Simulation summary

## m-hafnia, Zr_{Hf}–F_{i} pair
HSE06 results
remark: the host may rearrange around Zr_Hf–F_i(0); Zr_Hf–F_i can rearrange into a lower defect
(0/-1) level relative to the valence band maximum: 1.27 eV
(0/-1) level's depth below the conduction band minimum: 4.42 eV

## CuAu-I ordered In0.5Ga0.5As [P-4m2, tetragonal], point defect O_{As}
r²SCAN+rVV10 with HSE06 band edges results
(+1/-1) level relative to the valence band maximum: 0.51 eV
(+1/-1) level's depth below the conduction band minimum: 0.19 eV